Simulation summary

r²SCAN+rVV10 with HSE06 band edges run on film of Ni(111) on NaF(110) finished: n-type SBH = 3.37 eV
r²SCAN with HSE06 band edges run on AlGaN2(10-10)/YSn3 interface (remark: this method failed its lab check) finished: n-type SBH = 1.59 eV, p-type SBH = 2.60 eV
r²SCAN+rVV10 with HSE06 band edges run on hexagonal YCu5(0001) on a cubic GeTe(111) substrate (remark: this method failed a lab check: a barrier's change between two metals on one substrate) finished: n-type SBH = 0.12 eV, p-type SBH = 0.16 eV
r²SCAN with HSE06 band edges run on SiGe(100)/Ni interface finished: n-type SBH = 0.76 eV, p-type SBH = 0.27 eV
r²SCAN+rVV10 with HSE06 band edges run on TaN(110)/α-In2Se3 monolayer (octahedral In down) (remark: the sheet didn't stay whole; this method failed a lab check: a barrier's change between two contacts, against spectra) finished: n-type SBH = -0.039 eV, p-type SBH = 1.577 eV
r²SCAN with HSE06 band edges run on AlN(0001)/Sm interface (remark: this method failed its lab check; 4f levels left out) finished: n-type SBH = 1.19 eV, p-type SBH = 4.42 eV
r²SCAN+rVV10 with HSE06 band edges run on tetragonal NbGa3(001) on a tetragonal Cu2ZnGeS4(001) substrate (remark: this method failed a lab check: a barrier's change between two metals on one substrate) finished: n-type SBH = 0.17 eV, p-type SBH = 1.49 eV
r²SCAN+rVV10 with HSE06 band edges run on rhombohedral NiS(02-21) on a cubic Ca3PN(110) substrate (remark: this method failed a lab check: a barrier's change between two metals on one substrate) finished: n-type SBH = 1.62 eV, p-type SBH = 0.00 eV
r²SCAN+rVV10 with HSE06 band edges run on cubic Fe3Al(110) on a cubic MgAl2O4(110) substrate (remark: this method failed a lab check: a barrier's change between two metals on one substrate) finished: n-type SBH = 2.89 eV, p-type SBH = 4.38 eV
r²SCAN+rVV10 with HSE06 band edges run on I4/mcm TiSb2(110) on I-42d SiO2(101) (remark: this method failed a lab check: a barrier's change between two metals on one substrate) finished: n-type SBH = 2.67 eV, p-type SBH = 5.16 eV
r²SCAN+rVV10 with HSE06 band edges run on cubic Ag(100) on a tetragonal ZrO2(001) substrate (remark: this method failed a lab check: a barrier's change between two metals on one substrate) finished: n-type SBH = 0.99 eV, p-type SBH = 4.70 eV
r²SCAN+rVV10 with HSE06 band edges run on Fd-3m LaMg2(100) on R-3m NaTmS2(10-14) (remark: this method failed a lab check: a barrier's change between two metals on one substrate; 4f levels left out) finished: n-type SBH = 0.35 eV, p-type SBH = 2.82 eV
r²SCAN+rVV10 with HSE06 band edges run on cubic Ti3AlN(111) on a trigonal La2O3(0001) substrate (remark: this method failed a lab check: a barrier's change between two metals on one substrate) finished: n-type SBH = 1.23 eV, p-type SBH = 4.04 eV
r²SCAN with HSE06 band edges run on 3C-SiC(100)/Sc interface (remark: this method failed its lab check) finished: n-type SBH = 0.19 eV, p-type SBH = 2.04 eV
r²SCAN+rVV10 with HSE06 band edges run on rhombohedral Y2C(10-14) on a cubic Cu3VS4(100) substrate (remark: this method failed a lab check: a barrier's change between two metals on one substrate) finished: n-type SBH = 0.51 eV, p-type SBH = 1.50 eV
r²SCAN+rVV10 with HSE06 band edges run on film of V(110) on CaF2(111) finished: n-type SBH = 2.74 eV
r²SCAN with HSE06 band edges run on AlGaN2(0001)/SrVO3 interface (remark: this method failed its lab check) finished: n-type SBH = 0.95 eV, p-type SBH = 3.24 eV
r²SCAN with HSE06 band edges run on BP(001)/ScSi interface (remark: this method failed a lab check: a barrier's change between two contacts on one III–V crystal; this method failed a lab check: a barrier's change between two nitrides or other such compounds on Si or Ge) finished: n-type SBH = 0.73 eV, p-type SBH = 1.22 eV
r²SCAN+rVV10 with HSE06 band edges run on Fm-3m Rh(100) on Pm-3m PbTiO3(100) (remark: this method failed a lab check: a barrier's change between two metals on one substrate) finished: n-type SBH = 0.59 eV, p-type SBH = 2.12 eV
r²SCAN with HSE06 band edges run on Y on CdZnTe2(110) (remark: this method failed a lab check: a barrier's change between two contacts on one III–V crystal; this method failed a lab check: a barrier's change between two nitrides or other such compounds on Si or Ge) finished: n-type SBH = 0.09 eV, p-type SBH = 1.39 eV
r²SCAN+rVV10 with HSE06 band edges run on monolayer ZrNCl on Pt(100) (remark: this method failed a lab check: a barrier's change between two contacts, against spectra) finished: n-type SBH = 0.535 eV, p-type SBH = 2.346 eV
r²SCAN with HSE06 band edges run on Si(111)/PtSi interface, with interfacial La (remark: this method failed its lab check) finished: n-type SBH = 0.54 eV, p-type SBH = 0.58 eV
r²SCAN with HSE06 band edges run on Si(100)/NiSi interface, with interfacial Ge (remark: this method failed its lab check) finished: n-type SBH = 0.56 eV, p-type SBH = 0.56 eV
r²SCAN+rVV10 with HSE06 band edges run on Ni(111)/Sb2Te3 monolayer (remark: this method failed a lab check: a barrier's change between two contacts, against spectra) finished: n-type SBH = -0.232 eV, p-type SBH = 0.966 eV
r²SCAN with HSE06 band edges run on Si(100)/PdSi interface, with interfacial Be (remark: this method failed its lab check) finished: n-type SBH = 0.63 eV, p-type SBH = 0.49 eV
r²SCAN run on P-doped TiSi(001)/Si(111) interface (P on Si site), 1.95×10¹⁴ per cm² (remark: an idealized interface; this method failed its lab check) finished: Schottky barrier height for electrons, φBn = 0.15 eV, SBH for holes = 0.62 eV
r²SCAN+rVV10 with HSE06 band edges run on tetragonal NbP(001) on a trigonal Nd2O2Se(0001) substrate (remark: this method failed a lab check: a barrier's change between two metals on one substrate; 4f levels left out) finished: n-type SBH = 0.86 eV, p-type SBH = 2.12 eV
r²SCAN+rVV10 with HSE06 band edges run on hexagonal Ta2AlC(0001) on a hexagonal BeO(0001)A substrate (remark: this method failed a lab check: a barrier's change between two metals on one substrate) finished: n-type SBH = 4.29 eV, p-type SBH = 5.30 eV
r²SCAN+rVV10 with HSE06 band edges run on Pnma PtSi(100) on C2/c Nb2O5(100) (remark: this method failed a lab check: a barrier's change between two metals on one substrate) finished: n-type SBH = 0.22 eV, p-type SBH = 3.88 eV
r²SCAN+rVV10 with HSE06 band edges run on Pt3Sn(111) on Li2CO3(001) (zabuyelite structure) finished: n-type SBH = 4.42 eV
r²SCAN+rVV10 with HSE06 band edges run on orthorhombic Nb5B6(010) on a cubic CsBr(110) substrate (remark: this method failed a lab check: a barrier's change between two metals on one substrate) finished: n-type SBH = 0.93 eV, p-type SBH = 4.63 eV
r²SCAN+rVV10 with HSE06 band edges run on cubic MgPd(110) on a SnSe(010) (Cmcm) substrate (remark: this method failed a lab check: a barrier's change between two metals on one substrate) finished: n-type SBH = 0.06 eV, p-type SBH = 0.43 eV